| formula | space group | system | method | remark | result |
|---|---|---|---|---|---|
| CsCl-type LiAg | Pm-3m | (001) top surface, current in that plane and perpendicular to [100], single crystal with fully diffuse surfaces | r2SCAN + a Boltzmann size-effect model | not checked against measurements; its bulk resistivity comes from a calculation that missed its lab check | square-wire resistivity at 295 K and 5 nm linewidth 21.7 μΩ·cm; square-wire resistivity at 295 K and 10 nm linewidth 14.5 μΩ·cm; square-wire resistivity at 295 K and 20 nm linewidth 11.0 μΩ·cm |
| one Au atom on free-standing monolayer 1T-SnS2 with two S vacancies, one in each face and as close as they can be | - | - | rev-vdW-DF2 on r2SCAN+rVV10 geometries | the same calculation in r2SCAN+rVV10 missed its lab check | E_ads at the most favorable site, referenced to the isolated atom, positive for binding 2.67 eV; ΔETS for atom permeation, referenced to the gas-phase atom -1.67 eV; most favorable site energy, adatom on the perfect sheet as reference -0.87 eV; saddle-point energy for permeation through the sheet, relative to an adatom on the pristine sheet 0.13 eV |
| amorphous 3:1:2 indium-gallium-zinc oxide | - | In atom (bonded to 5 O at 2.07 to 2.54 Å), pristine structure from quench run 2 | r2SCAN with semicore states | such values missed their lab check, which had only other elements; a learned potential made the glass | QCC C_Q for In-115 225 MHz |
| gas-phase reaction WO2 → WO + O | - | - | a collision-limit estimate on ωB97M-V//PBE0-D3(BJ) | not checked against measurements; unsure, as CCSD(T) disagrees; spin-contaminated; spin-orbit coupling is treated only roughly; a ground state's spin is unsure | upper-bound log10 k(p→∞) at 200 °C, with k in s⁻¹ -53.4; upper-bound log10 k(p→∞) at 300 °C, with k in s⁻¹ -41.2; upper-bound log10 k(p→∞) at 400 °C, with k in s⁻¹ -32.6 |
| Rh(111) surface alloy with 25 at.% Cu in the outermost layer | - | - | DFT-PBEsol | the added element's arrangement is assumed | first moment of the d-projected DOS of top-layer Cu, relative to the Fermi level -2.19 eV; first moment of the d-projected DOS of top-layer Rh, relative to the Fermi level -1.72 eV |
| α-quartz silicon dioxide | - | interstitial H neighboring B on the Si site, charge 0, C1 symmetry, local vibrational mode: the 6th highest of 7, in a phonon gap | DFT (r2SCAN) | - | mode kinetic energy fraction on the 3rd-largest contributor of 3 nearby Si atoms 0.07; fraction of the mode's kinetic energy on one O atom 1.37 Å from the defect B atom 0.04 |
| clean (111) surface of copper | - | reaction [C2H3O2]* + AlMe3 → Me* + [C2H3O2]AlMe2* (AlMe3 = trimethylaluminium) at a full inhibitor layer of acetic acid (bound by AcOH → C2H3O2* + ½ H2; 6.7 per nm²), less one molecule per cell,, surface cell area 1.48 nm² | r2SCAN+rVV10 | not checked against measurements | ETS − E(separated reactants) -0.41 eV; activation energy from the adsorbed state 0.83 eV; energy change of reaction from isolated reactants to adsorbed products -2.14 eV |
| low-density a-InGaZnO₄ model with ρ = 5.24 g·cm⁻³ | - | Ga atom (bonded to 4 O; 2.82 Å from the defect) at an O vacancy (charge 0; the missing O was bonded to 1 In, 1 Ga and 1 Zn; nearest metals Zn at 1.7 Å, In at 1.7 Å, Ga at 2.8 Å, In at 3.1 Å and Ga at 3.3 Å) | DFT (r2SCAN) | such values missed their lab check; a learned potential made the glass | C_Q(⁷¹Ga) 19.9 MHz; EFG asymmetry parameter η 0.40 |
| silicon-I | - | interstitial N neighboring substitutional Sn, charge 0, spin 1/2, about Cs symmetry, nucleus: Si with 1 N at 1.73 Å and 3 Si at 2.29 to 2.65 Å, with the most spin | hybrid DFT (HSE06) | sensitive to the k-mesh; the isotropic part lacks core polarization | isotropic ²⁹Si hyperfine parameter A_iso -188 MHz; b(²⁹Si) (A∥ = a + 2b) -43.2 MHz |
| an isolated pair of neutral B and Sb atoms | - | lowest electronic state found, spin-unrestricted | scalar-relativistic r2SCAN | - | net number of unpaired spins at a separation of 0.15 Å 0.00; net number of unpaired spins at a separation of 0.2 Å 0.00; net number of unpaired spins at a separation of 0.25 Å 0.00; net number of unpaired spins at a separation of 0.3 Å 0.00; net number of unpaired spins at a separation of 0.35 Å 0.00; net number of unpaired spins at a separation of 0.4 Å 0.00 |
| interstitial molecular N₂ in amorphous gallium zinc oxide (Ga:Zn = 1:1) | - | charge 0, as an N2 molecule, with N bonded to no metal, and N bonded to Zn at 2.29 Å | DFT (r2SCAN) | a learned potential made the glass | bond length d(N-N) 1.094 Å; highest defect-mode frequency in the harmonic, fixed-host approximation 2382 cm⁻¹; average net Bader charge on that N -0.04 e |
| rutile SnO2 | P42/mnm | Pd on Sn's site | DFT (r2SCAN) | the spin is unsure | number of singly occupied orbitals in the +1 charge state 1; number of singly occupied orbitals in the 0 charge state 0.0; m_loc(Pd), q = +1, PAW-sphere projection 0.27 μ_B |
| monoclinic hafnia | - | C on the O site neighboring C on the O site, defect charge -1, S = 1/2, O positions (4 × Hf, d_avg = 2.20 Å) and (3 × Hf, d_avg = 2.08 Å), ~C1 point symmetry | r2SCAN on HSE06 geometries | - | total spin-up minus spin-down population of the C atoms 0.61 electrons; total spin-up minus spin-down population of the Hf atoms 0.23 electrons; total spin-up minus spin-down population of the O atoms 0.16 electrons |
| decomposition of adsorbed CCHCHCC to adsorbed CHCC and adsorbed CHC on the Ru(101̄5) surface | - | - | harmonic transition-state theory on r2SCAN+rVV10//rev-vdW-DF2 | the same calculation in rev-vdW-DF2 missed its lab check on barriers | log₁₀ of the forward rate constant kf (s⁻¹) at 200 °C 2.6; log₁₀ of the forward rate constant kf (s⁻¹) at 300 °C 4.4; log₁₀ of the forward rate constant kf (s⁻¹) at 400 °C 5.8; log10 kb (s⁻¹ per site, unit coverages) at 300 °C 1.9 |
| NaHg | No. 63 | r²SCAN geometry, c < a < b setting | LAK + Boltzmann transport with a constant relaxation time | the same calculation in r2SCAN missed its lab check on Hall coefficients for a constant mean free path; so anisotropic that a polycrystal's value can lie far from the mean | low-field ordinary Hall constant at 295 K for a field applied along the a direction (positive if hole-like) -2.10 ×10⁻¹⁰ m³/C; ordinary RH (B ∥ b, B → 0, 295 K) -2.70 ×10⁻¹⁰ m³/C; 295 K low-field ordinary Hall coefficient (B along c, electrons negative, holes positive) -2.48 ×10⁻¹⁰ m³/C; directional mean of the ordinary Hall coefficient for ωcτ ≪ 1 at 295 K (RH < 0 for electrons) -2.42 ×10⁻¹⁰ m³/C |
| amorphous 2:2:1 indium-gallium-zinc oxide | - | O atom (bonded to 1 In, 1 Ga and 1 Zn at 1.85 to 2.01 Å), pristine structure from quench run 7 | HSE06 on r2SCAN geometries | such values missed their lab check; a learned potential made the glass | oxygen-17 quadrupolar coupling C_Q 5.16 MHz |
| gaseous S(OH)2 | - | - | PBE0-D3(BJ) | - | S-L bond length (L bound through O) 1.637 Å; q(S) of the central atom, IAO 0.62 e; net Bader charge on the S center 1.12 e |
| Al(C2H5)2Cl adsorbed on Al/Ir-terminated IrAl(110) | - | - | detailed balance with unit sticking on RPBE//rev-vdW-DF2 | the same calculation in rev-vdW-DF2 missed its lab check on binding energies | lg(k_des/s⁻¹) at T = 200 °C 11.6; lg(k_des/s⁻¹) at T = 300 °C 12.8; lg(k_des/s⁻¹) at T = 400 °C 13.7 |
| amorphous In-Ga mixed oxide with a molar In-to-Ga ratio of 1:1 | - | O atom (bonded to 1 In and 2 Ga at 1.84 to 2.08 Å), pristine structure from quench run 1 | LAK on r2SCAN geometries | such values missed their lab check; a learned potential made the glass | oxygen-17 quadrupolar coupling C_Q 5.31 MHz |
| Cl at the coincidence interface of Rh(111) with two sheets of graphene | - | one solute atom in 0.81 nm², cells matched 13:16 at the surfaces, in-plane twist 13.9°, graphene strains -1.6% and -1.6% | RPBE+D4 | the same calculation in r2SCAN missed its lab check; an idealized interface, with no sites tried inside the graphene | effect of solute on work of separation, per solute atom, Rice-Wang (positive = cohesion-enhancing, negative = embrittling), Rh-side fracture surface carrying the solute -2.26 eV |
| 2H-tungsten diselenide | - | Sb on the W site | hybrid DFT (HSE06) | a charge may not be stable; this method missed its lab check | minimum stable charge q_min -2 e |
| rutile TiO₂ supercell (16 formula units) containing 1 oxygen vacancy and 2 Al substituting for Ti | - | most stable configuration found, (100)-oriented film, +1% in-plane biaxial strain, P1 symmetry, axes of the ideal rutile cell, monodomain at 0 K and fixed strain | DFT-PBEsol | the same calculation in r2SCAN+rVV10 missed its lab check; the rutile cell can't hold a distortion that may lower it; the cell is polar, so this may be a frozen ferroelectric's response; undoped rutile TiO2 comes out much too soft | lowest eigenvalue of ε(0) 73.1; middle eigenvalue of the static dielectric tensor 115; largest principal static dielectric constant 129 |
| V_O at the 180° (010) DW in polar o-phase Hf₀.₅Zr₀.₅O₂ (Pca2_1) | - | with the tetragonal pattern reversed and the polar layers in register, which is locally Pbca, cations ordered in planes that alternate along c, charge 0, defect at (0.25, 0.25, 0.25) of the non-polar parent's cell, 4-fold O site, one defect per 53 Å² of wall | LDA on r2SCAN+rVV10 geometries | not checked against measurements | defect–wall interaction energy, with attraction counted as positive 0.006 eV; energy difference between the two domains (absolute value) 0.033 eV |
| Pmmn Cu3Al(100) with a flat, clean surface | - | primitive surface cell, with the a axis shorter than b | PBEsol + Boltzmann transport | the same calculation in r2SCAN missed its lab check on pure metals | complement of the specularity parameter, 1 - p (0 for specular scattering) 0.111; direction-averaged (ρ − ρ_bulk)·d per surface of a thick film 1.78 μΩ cm nm; thickness-normalized surface resistivity contribution, Δρ·t per surface, thick film, [001] current direction 1.40 μΩ cm nm; thickness-normalized surface resistivity contribution, Δρ·t per surface, thick film, [010] current direction 2.17 μΩ cm nm; non-specularity 1 − p of electron scattering, unrelaxed geometry (0 if specular) 0.107; excess resistivity × film thickness per surface, thick-film limit, assuming completely diffuse surface scattering 16.14 μΩ cm nm |